{"formula": "amorphous SiO₂ with 4.1×10¹⁴ OH/cm²", "case": "tetrakis(dimethylamido)zirconium adsorbed on a full inhibitor layer of acetic acid (bound by AcOH + OH* → C2H3O2* + H2O; 3.4 per nm²), less one molecule per cell,, 1.45 nm² surface unit cell", "xc": "r2SCAN+rVV10", "remark": "one patch of a glass that a learned potential made; the slab has a lower form", "shortest distance from the molecule's Zr to an inhibitor's O [Å]": 2.38, "height of the precursor's Zr above the undisturbed layer's top heavy atom [Å]": 0.3, "net Bader charge of the adsorbed molecule [e]": 0.06}